Simulation summary

compound	symmetry	case	experiment	method	remark	CBM depth below vacuum [eV]
Cd3Zn2S3Se2	R3m	(11-20) surface, 4.1 Å film	-	GGA-PBEsol	-	3.73
thortveitite-type indium germanate	C2/m	(110) facet, 5.3 Å film	-	HSE06@PBE	-	5.65
beta-TaNO	P2₁/c	(001) facet, 5.2 Å film	-	PBE0@PBE	-	3.71
zinc silicon nitride	R3m	(112̄0) facet, 6.1 Å film	-	PBE+D3(BJ)	-	4.13
lithium magnesium arsenide (LiMgAs)	P4/nmm	(100) facet, 7.9 Å film	-	HSE	-	3.08
AlAs	-	(110) film, about 14 Å thick	-	GGA-PBEsol	-	4.61
hafnium tin selenide (HfSn₃Se₈)	-	two-dimensional (2D) nanosheet	-	HSEsol	-	5.69
HfO2	P42/nmc	(100) surface, 5.4 Å film	HfO2 (phase not stated): electron affinity 2.5 eV	GGA-PBE	-	2.24
gallium aluminum arsenide (Ga₂AlAs₃)	P3m1	(112̄0) facet, 4.0 Å film	-	PBE+D3	-	3.71
WCu₂P₂Cl₂	-	neutral vacancy on the P sublattice in a sheet, 28-atom cell	-	GGA-PBE	doubtful	3.98
boron nitride	Fmm2	two-dimensional (2D) nanosheet, 2 layers	BN (cubic, F-43m): electron affinity -0.3 eV	LDA	-	2.10
GaIn₅Te₃Se₃	Cm	two-dimensional (2D) nanosheet, 2 layers	-	r2SCAN+D3(BJ)	doubtful	4.10
ordered SnS₁.₅Se₀.₅	-	substitutional Ge on the Sn site (next to 5 S and 1 Se) in a sheet, 1 in 12	-	r²SCAN	-	5.24
rutile germanium dioxide	P4₂/mnm	(100) facet, 9.0 Å film	-	LAK	-	6.21
GaTeCl	Pnnm	two-dimensional (2D) nanosheet, 3 layers	-	PBEsol+D3(BJ)	-	4.09
HgMnSSe	P3m1	(112̄0) facet, 8.3 Å film	-	GGA-PBEsol	-	4.65
ordered NbAs₀.₅P₀.₅	Pc	(010) facet, 14.5 Å film	-	GGA-PBEsol	-	3.97
AlGa₂AsSb₂	Imm2	(100) facet, 4.3 Å film	-	r²SCAN	-	4.04
SnSi3	P2/m	(100) surface, 5.7 Å film, hydrogen-capped	-	r²SCAN	-	3.49
magnesium zirconium oxide (MgZr₂O₅)	Cmcm	(001) facet, 15.6 Å film	-	HSE06@PBE	-	1.28
HfSSe	P3m1	sheet, 1 layer	-	LDA	doubtful	5.24
lead tin selenide (Pb₂SnSe₃)	P3̄m1	(112̄0) facet, 4.3 Å film	-	revTPSS	-	3.22
GaAl2Sb3	P3m1	(11-20) surface, 8.8 Å film	-	LAK	-	3.85
galena (PbS)	Fm-3m	(001) surface, 15.0 Å film	PbS (Fm-3m): electron affinity 4.6 eV (300 K)	GGA-PBE	-	3.54